Calculated properties

Task: estimate the GGA-PBEsol result for Pt₃PdGe₂Si₂ (space group Pm).
Answer: formation energy per atom -0.60 eV/atom